{"compound": "rhombohedral Ir5Ni2Y2", "space_group": "R-3m, rhombohedral", "method": "DFT-r2SCAN", "electrons per atom (filled shells, Y 4d)": 2.1, "band centre from the Fermi level (filled shells, Y 4d) [eV]": -2.95, "electrons per atom (filled shells, Ni 3d)": 8.8, "band centre from the Fermi level (filled shells, Ni 3d) [eV]": -1.96, "electrons per atom (filled shells, Ir 5d)": 8.0, "band centre from the Fermi level (filled shells, Ir 5d) [eV]": -3.25}
{"compound": "BiScO3", "space_group": "P21/c", "method": "DFT-r2SCAN", "electrons per atom (filled shells, Bi 6s)": 1.7, "band centre from the valence band top (filled shells, Bi 6s) [eV]": -8.05, "electrons per atom (filled shells, Bi 6p)": 1.4, "band centre from the valence band top (filled shells, Bi 6p) [eV]": -3.32, "electrons per atom (filled shells, Sc 3d)": 1.2, "band centre from the valence band top (filled shells, Sc 3d) [eV]": -2.53}
{"compound": "Ba3PbTe4", "space_group": "Pmmm", "method": "r²SCAN+rVV10", "electrons per atom (filled shells, Ba 5p)": 6.0, "band centre from the valence band top (filled shells, Ba 5p) [eV]": -12.47, "electrons per atom (filled shells, Pb 6s)": 2.0, "band centre from the valence band top (filled shells, Pb 6s) [eV]": -7.20, "electrons per atom (filled shells, Pb 6p)": 1.7, "electrons per atom (filled shells, Te 5s)": 1.8}
{"compound": "orthorhombic Tl2S5 (thallium pentasulfide)", "space_group": "P2_12_12_1, orthorhombic", "method": "r²SCAN+rVV10", "electrons per atom (filled shells, Tl 6s)": 1.9, "band centre from the valence band top (filled shells, Tl 6s) [eV]": -4.27, "electrons per atom (filled shells, Tl 6p)": 0.9, "electrons per atom (filled shells, S 3p)": 4.2, "band centre from the valence band top (filled shells, S 3p) [eV]": -3.40}
{"compound": "triclinic C10H12Cl4MnN2", "space_group": "P-1, triclinic", "method": "r²SCAN+rVV10", "electrons per atom (filled shells, C 2p)": 2.6, "band centre from the valence band top (filled shells, C 2p) [eV]": -5.50, "electrons per atom (filled shells, Cl 3p)": 5.7, "band centre from the valence band top (filled shells, Cl 3p) [eV]": -2.17}
{"compound": "rhombohedral Ba2GeIr3O12", "space_group": "R-3m, rhombohedral", "method": "DFT-r2SCAN", "electrons per atom (filled shells, Ir 5d)": 6.2, "band centre from the Fermi level (filled shells, Ir 5d) [eV]": -4.44, "electrons per atom (filled shells, O 2p)": 4.9, "band centre from the Fermi level (filled shells, O 2p) [eV]": -3.72}
{"compound": "monoclinic GaCuPt4", "space_group": "C2/m, monoclinic", "method": "DFT-r2SCAN", "electrons per atom (filled shells, Ga 4p)": 2.3, "band centre from the Fermi level (filled shells, Ga 4p) [eV]": -5.10}
{"compound": "monoclinic FeCdRb2Cl6", "space_group": "C2/m, monoclinic", "method": "r²SCAN+U+rVV10", "electrons per atom (filled shells, Cl 3p)": 5.7, "band centre from the valence band top (filled shells, Cl 3p) [eV]": -2.28}
{"compound": "tetragonal C2H12N6O8S2Zn", "space_group": "I-42d, tetragonal", "method": "r²SCAN+rVV10", "electrons per atom (filled shells, Zn 3d)": 9.9, "band centre from the valence band top (filled shells, Zn 3d) [eV]": -4.29, "electrons per atom (filled shells, C 2p)": 1.8, "band centre from the valence band top (filled shells, C 2p) [eV]": -5.88, "electrons per atom (filled shells, O 2p)": 4.9, "band centre from the valence band top (filled shells, O 2p) [eV]": -3.00}
{"compound": "orthorhombic Ni4YSi", "space_group": "Cmmm, orthorhombic", "method": "DFT-r2SCAN", "electrons per atom (filled shells, Y 4d)": 2.2, "band centre from the Fermi level (filled shells, Y 4d) [eV]": -2.90, "electrons per atom (filled shells, Ni 3d)": 8.9, "band centre from the Fermi level (filled shells, Ni 3d) [eV]": -2.05, "electrons per atom (filled shells, Si 3p)": 3.2, "band centre from the Fermi level (filled shells, Si 3p) [eV]": -4.39}
{"compound": "orthorhombic V3AcO9", "space_group": "C222_1, orthorhombic", "method": "DFT-r2SCAN", "electrons per atom (filled shells, Ac 6d)": 0.9, "band centre from the valence band top (filled shells, Ac 6d) [eV]": -2.62, "electrons per atom (filled shells, Ac 5f)": 0.4, "band centre from the valence band top (filled shells, Ac 5f) [eV]": -1.96, "electrons per atom (filled shells, V 3d)": 2.9, "band centre from the valence band top (filled shells, V 3d) [eV]": -3.17}
{"compound": "triclinic GaAu2Cu8", "space_group": "P-1, triclinic", "method": "DFT-r2SCAN", "electrons per atom (filled shells, Ga 4p)": 2.9, "band centre from the Fermi level (filled shells, Ga 4p) [eV]": -4.13}
{"compound": "trigonal ordered Sr0.5Ca0.5ZnIn", "space_group": "P-3m1, trigonal", "method": "DFT-r2SCAN", "electrons per atom (filled shells, Zn 3d)": 10, "band centre from the Fermi level (filled shells, Zn 3d) [eV]": -7.33, "electrons per atom (filled shells, In 5s)": 1.6, "band centre from the Fermi level (filled shells, In 5s) [eV]": -5.58, "electrons per atom (filled shells, In 5p)": 3.4, "band centre from the Fermi level (filled shells, In 5p) [eV]": -1.76}
{"compound": "Ca3LaGa2", "space_group": "Pmc21", "method": "DFT-r2SCAN", "electrons per atom (filled shells, Ga 4p)": 3.2, "band centre from the Fermi level (filled shells, Ga 4p) [eV]": -0.97}
{"compound": "tetragonal Ru4YSi2", "space_group": "P4_2/mnm, tetragonal", "method": "DFT-r2SCAN", "electrons per atom (filled shells, Y 4d)": 2.2, "band centre from the Fermi level (filled shells, Y 4d) [eV]": -2.59, "electrons per atom (filled shells, Ru 4d)": 7.3, "band centre from the Fermi level (filled shells, Ru 4d) [eV]": -2.91, "electrons per atom (filled shells, Si 3p)": 2.7, "band centre from the Fermi level (filled shells, Si 3p) [eV]": -3.85}
{"compound": "cubic ZnRhNiMn", "space_group": "F-43m, cubic", "method": "DFT-r2SCAN", "electrons per atom (filled shells, Mn 3d)": 5.6, "band centre from the Fermi level (filled shells, Mn 3d) [eV]": -2.52, "electrons per atom (filled shells, Ni 3d)": 8.9, "band centre from the Fermi level (filled shells, Ni 3d) [eV]": -1.76, "electrons per atom (filled shells, Rh 4d)": 8.7, "band centre from the Fermi level (filled shells, Rh 4d) [eV]": -2.45}